Computed values

compound & symmetry & case & experiment & method & result \\
\hline
rhombohedral RhBO$_3$ & R$\bar{3}$c, #167 & temperature: 300 & - & r2SCAN meta-GGA & r2SCAN-BTE phonon thermal conductivity at 300 K, maximised over all directions 64.87 W/mK; isotopically pure average lattice thermal conductivity at 300 K (r2SCAN, BTE) 63.23 W/mK; four-phonon contribution to the total scattering rate of heat-carrying phonons at 300 K (BTE, r2SCAN) 3 %; phonon mean-free-path at a normalised accumulated thermal conductivity of 0.5 at 300 K (Peierls–Boltzmann equation, r²SCAN) 153.1 nm; lattice thermal conductivity along the a axis at 300 K from the Boltzmann transport equation with r2SCAN 64.87 W/mK; b-axis lattice thermal conductivity at 300 K from the Boltzmann transport equation with r2SCAN 64.87 W/mK \\
Cs2SnSbAs & C2/m & temperature: 300 & - & r2SCAN meta-GGA & r2SCAN-BTE phonon thermal conductivity at 300 K, maximised over all directions 0.68 W/mK; isotopically pure average lattice thermal conductivity at 300 K (r2SCAN, BTE) 0.43 W/mK; four-phonon contribution to the total scattering rate of heat-carrying phonons at 300 K (BTE, r2SCAN) 16 %; phonon mean-free-path at a normalised accumulated thermal conductivity of 0.5 at 300 K (Peierls–Boltzmann equation, r²SCAN) 7.7 nm \\
zinc-blende gallium(III) nitride & - & temperature: 300 & GaN (P63mc): thermal conductivity 2 W/(cm K) (single crystal, 1e+18 carriers per cm³, in the basal plane, 298 K, n-type, laser flash) & r2SCAN meta-GGA & r2SCAN-BTE phonon thermal conductivity at 300 K, maximised over all directions 223.96 W/mK; isotopically pure average lattice thermal conductivity at 300 K (r2SCAN, BTE) 322.69 W/mK; four-phonon contribution to the total scattering rate of heat-carrying phonons at 300 K (BTE, r2SCAN) 6 %; phonon mean-free-path at a normalised accumulated thermal conductivity of 0.5 at 300 K (Peierls–Boltzmann equation, r²SCAN) 291.3 nm; lattice thermal conductivity along the a axis at 300 K from the Boltzmann transport equation with r2SCAN 223.96 W/mK; b-axis lattice thermal conductivity at 300 K from the Boltzmann transport equation with r2SCAN 223.96 W/mK \\
3R-AgScO$_2$ & - & temperature: 300, grain: 20 & - & r2SCAN meta-GGA & r2SCAN-BTE phonon thermal conductivity at 300 K, maximised over all directions 28.85 W/mK; isotopically pure average lattice thermal conductivity at 300 K (r2SCAN, BTE) 24.03 W/mK; four-phonon contribution to the total scattering rate of heat-carrying phonons at 300 K (BTE, r2SCAN) 15 %; phonon mean-free-path at a normalised accumulated thermal conductivity of 0.5 at 300 K (Peierls–Boltzmann equation, r²SCAN) 47.8 nm \\
orthorhombic Tl$_2$Cu$_2$HfTe$_4$ & C222, #21 & temperature: 300 & - & r2SCAN+rVV10 & r2SCAN-BTE phonon thermal conductivity at 300 K, maximised over all directions 0.38 W/mK; lowest principal lattice thermal conductivity at 300 K from the phonon Boltzmann equation with r2SCAN force constants 0.22 W/mK; ratio of largest to smallest principal lattice thermal conductivity at 300 K from the phonon Boltzmann equation at the r²SCAN level 1.75; isotopically pure average lattice thermal conductivity at 300 K (r2SCAN, BTE) 0.32 W/mK; mean relative phonon linewidth at 300 K (BTE, r2SCAN) 7.2 %; fractional contribution of intermode tunnelling to κ$_{ph}$ at T = 300 K from the phonon Boltzmann equation in r2SCAN 26 % \\
monoclinic FePSe & P2$_1$/c, #14 & - & - & r2SCAN meta-GGA & r2SCAN-BTE phonon thermal conductivity at 300 K, maximised over all directions 33.44 W/mK; phonon mean-free-path at a normalised accumulated thermal conductivity of 0.5 at 300 K (Peierls–Boltzmann equation, r²SCAN) 88.8 nm; isotopically pure average lattice thermal conductivity at 300 K (r2SCAN, BTE) 32.77 W/mK; four-phonon contribution to the total scattering rate of heat-carrying phonons at 300 K (BTE, r2SCAN) 3 % \\
CaAl2As2 & P63/mmc & temperature: 300, grain: 50 & - & r2SCAN+rVV10 & r2SCAN-BTE phonon thermal conductivity at 300 K, maximised over all directions 13.43 W/mK; isotopically pure average lattice thermal conductivity at 300 K (r2SCAN, BTE) 12.32 W/mK; four-phonon contribution to the total scattering rate of heat-carrying phonons at 300 K (BTE, r2SCAN) 7 %; phonon mean-free-path at a normalised accumulated thermal conductivity of 0.5 at 300 K (Peierls–Boltzmann equation, r²SCAN) 55.0 nm; κ$_L$/κ$_L$,bulk for 50 nm grains at 300 K (r2SCAN+vdW) 49 % \\
rhombohedral LuCuO$_2$ & R$\bar{3}$m, #166 & temperature: 300 & - & r2SCAN meta-GGA & r2SCAN-BTE phonon thermal conductivity at 300 K, maximised over all directions 22.54 W/mK; lowest principal lattice thermal conductivity at 300 K from the phonon Boltzmann equation with r2SCAN force constants 19.74 W/mK; ratio of largest to smallest principal lattice thermal conductivity at 300 K from the phonon Boltzmann equation at the r²SCAN level 1.14; isotopically pure average lattice thermal conductivity at 300 K (r2SCAN, BTE) 20.87 W/mK; mean relative phonon linewidth at 300 K (BTE, r2SCAN) 1.5 %; fractional contribution of intermode tunnelling to κ$_{ph}$ at T = 300 K from the phonon Boltzmann equation in r2SCAN 0.0 % \\
orthorhombic Tl$_2$Cu$_2$TiTe$_4$ & C222, #21 & temperature: 300 & - & r2SCAN+rVV10 & r2SCAN-BTE phonon thermal conductivity at 300 K, maximised over all directions 0.48 W/mK; lowest principal lattice thermal conductivity at 300 K from the phonon Boltzmann equation with r2SCAN force constants 0.22 W/mK; ratio of largest to smallest principal lattice thermal conductivity at 300 K from the phonon Boltzmann equation at the r²SCAN level 2.14; isotopically pure average lattice thermal conductivity at 300 K (r2SCAN, BTE) 0.38 W/mK; mean relative phonon linewidth at 300 K (BTE, r2SCAN) 6.0 %; fractional contribution of intermode tunnelling to κ$_{ph}$ at T = 300 K from the phonon Boltzmann equation in r2SCAN 22 % \\
orthorhombic strontium uranate & Cmmm, #65 & temperature: 300 & - & r2SCAN meta-GGA & r2SCAN-BTE phonon thermal conductivity at 300 K, maximised over all directions 11.50 W/mK; lattice thermal conductivity along the least conductive direction at 300 K (r2SCAN) 4.46 W/mK; lattice thermal conductivity anisotropy κ$_{max}$/κ$_{min}$ at 300 K (r2SCAN) 2.6; isotopically pure average lattice thermal conductivity at 300 K (r2SCAN, BTE) 7.18 W/mK; mean fractional phonon linewidth ⟨Γ/ω⟩ at T = 300 K from r²SCAN 3.1 %; four-phonon contribution to the total scattering rate of heat-carrying phonons at 300 K (BTE, r2SCAN) 13 % \\
rhombohedral Li$_2$Zn$_3$Mo$_4$N$_8$ & R$\bar{3}$m, #166 & temperature: 300 & - & r2SCAN meta-GGA & r2SCAN-BTE phonon thermal conductivity at 300 K, maximised over all directions 18.14 W/mK; isotopically pure average lattice thermal conductivity at 300 K (r2SCAN, BTE) 14.20 W/mK; four-phonon contribution to the total scattering rate of heat-carrying phonons at 300 K (BTE, r2SCAN) 14 %; phonon mean-free-path at a normalised accumulated thermal conductivity of 0.5 at 300 K (Peierls–Boltzmann equation, r²SCAN) 13.9 nm; lattice thermal conductivity along the a axis at 300 K from the Boltzmann transport equation with r2SCAN 18.14 W/mK; b-axis lattice thermal conductivity at 300 K from the Boltzmann transport equation with r2SCAN 18.14 W/mK \\
orthorhombic LAO & Imma, #74 & temperature: 300 & - & r2SCAN meta-GGA & r2SCAN-BTE phonon thermal conductivity at 300 K, maximised over all directions 11.24 W/mK; lowest principal lattice thermal conductivity at 300 K from the phonon Boltzmann equation with r2SCAN force constants 9.61 W/mK; ratio of largest to smallest principal lattice thermal conductivity at 300 K from the phonon Boltzmann equation at the r²SCAN level 1.17; isotopically pure average lattice thermal conductivity at 300 K (r2SCAN, BTE) 10.66 W/mK; mean relative phonon linewidth at 300 K (BTE, r2SCAN) 2.1 %; fractional contribution of intermode tunnelling to κ$_{ph}$ at T = 300 K from the phonon Boltzmann equation in r2SCAN 7 % \\